Calculated properties

- Co₂Ni₃Si₁₀ (No. 139): HSE06 DOS near EF (about ±0.4 eV) 0.126 states/eV per atom
- wolframite-type NiMoO₄, (001) face, 9.7 Å thick film: HSE06 (remark: not the ground state) magnetic moment per atom 0.33 μ_B/atom
- Cu3Au-type Pt₃In, (111) face, 9.2 Å thick film: HSE06 DOS near EF (about ±0.2 eV) 0.583 states/eV per atom
- FrLi₂As (No. 59), (010) face, 7.0 Å thick film: HSE06 ⟨dNN⟩ 2.756 Å, slab thickness between the outermost nuclei 5.763 Å, shortest interatomic distance 2.514 Å
- Y₈Ti, (100) film, approx. thickness: 10 Å, orientation: {110} (parent cubic basis), substitution: Sc for outermost Y: HSE06 DOS near EF (about ±0.2 eV) 1.290 states/eV per atom
- ScAgGa (No. 157), neutral Sc-on-Ga antisite (ScGa), 27-atom host supercell: HSE12s DOS near EF (about ±0.4 eV) 0.381 states/eV per atom
- Pb2CdSeTe2 (P-3m1), As substituting for Te, 1 in 8: SCAN (remark: doubtful: it includes the strain energy of another functional's geometry) substitutional energy 1.41 eV
- ScPtNiSn (No. 216): PBEsol (remark: without LO-TO splitting) top zone-centre optical mode 228 1/cm
- ZrCu₂Sn (No. 194): MACE-MPA-0 (machine-learned potential) ΔEf -0.26 eV atom⁻¹
- Au₁₂CuIn₃ (No. 123), neutral Cu-on-In antisite (CuIn) (site 1 of 2), 32-atom supercell, referenced to the pure elements: PBEsol formation enthalpy 0.52 eV
- LaCo4Al (P-6m2), Ge substituting for Al, 1 in 6: r2SCAN substitutional energy -0.18 eV
- K₄CuAgSb₂ (No. 12): SOGGA me* 0.37 m_0
- SrPbZr3O8 (Cm): AM05 (remark: doubtful) mh* (harmonic average over directions) 1.384 m_0
- CaY₂O₄ (No. 227), Pb-on-Y substitution (PbY), 1/16 substitution: r²SCAN+rVV10 total spin moment per cell 1 μ_B, largest single-site spin moment (m_max) 0.201 μ_B
- NbRhPt₃ (No. 63), (001) face, 5.8 Å thick film: PBEsol surface formation energy 2.71 J m-2
- Pd₂AuIn₂ (No. 127), (100) face, 11.1 Å thick film: MACE-MPA-0 (machine-learned potential) surface formation energy 0.99 J m-2
- V12Al3Ge (Pmmm), Zn substituting for Al (site 2 of 2), 1 in 6: r²SCAN+D3(BJ)-ATM DOS near EF (about ±0.4 eV) 1.280 states/eV per atom
- K₂MnCl₄Br₂ (No. 139), In-on-Mn substitution (InMn), 1/4 substitution: r2SCAN a-axis lattice constant 7.104 Å, unit cell dimension c 9.842 Å, mean distance between the dopant and its 6 nearest neighbours 2.564 Å, ΔV/V (per-atom volumes) 1.890 %
- L12 Ni₃Al, (311) face, 5.3 Å thick film: vdW-DF2 (remark: doubtful: it includes the strain energy of another functional's geometry) surface formation energy 1.69 J m-2
- Ta₄Nb₄HfTiC₁₀ (No. 10): r2SCAN DOS near EF (about ±0.4 eV) 0.290 states/eV per atom, ΔE_mix vs. R-3m Ta₂Nb₂TiC₅ and R-3m Ta₂Nb₂HfC₅ 3.095 meV/atom
- MnAsS4, sheet: BEEF-vdW E_vac − EF 5.88 eV
- MnFeAl (P4/nmm): HSE06 DOS near EF (about ±0.2 eV) 0.289 states/eV per atom, spin polarisation in the vicinity of the Fermi level -4.71 %, largest single-site spin moment (m_max) 3.410 μ_B
- SrAg₆Sn₂ (No. 123), Pb-on-Ag substitution (PbAg) (14-fold site), 1/24 substitution: HSE06 (remark: doubtful: it includes the strain energy of another functional's geometry) substitutional energy 0.42 eV
- Ta₂MoFe (No. 225), (110) face, 6.6 Å thick film: EAM (force field) surface formation energy 2.20 J m-2
- NaLiH₆Si₄O₁₂ (No. 9): r2SCAN me* 0.51 m_0
- Mg₂SiO₄ (No. 164), In-on-Si substitution (InSi), 12.5% In doping: PBEsol total spin moment per cell 0.987 μ_B, largest single-site spin moment (m_max) 0.183 μ_B
- CoNiCu2 (R-3m), (11-20) surface, 6.2 Å film: HSE06 (remark: doubtful: the cells may be in different spin or electronic states, so their differences needn't come from the stated change) magnetic moment per atom 0.68 μ_B/atom
- BaCaZnIn (No. 216), (110) face, 8.3 Å thick film: r2SCAN DOS near EF (about ±0.2 eV) 0.789 states/eV per atom
- AuAgSn₂ (No. 11), (001) face, 7.0 Å thick film: r2SCAN theoretical band-gap energy 0.00 eV
- PdIn2 (I4/mcm), (100) surface, 9.8 Å film: r2SCAN E_vac − EF 4.02 eV
- BaSF (No. 12), La-on-Ba substitution (LaBa), 1/8 substitution: PBEsol theoretical energy of the lowest unoccupied state relative to the highest occupied state 0.571 eV
- Hf3Ti5C2N4 (P1): PBEsol DOS near EF (about ±0.4 eV) 0.349 states/eV per atom, ΔE_mix vs. P1 Hf₄CN₂ and P1 Ti₄CN₂ 27.23 meV/atom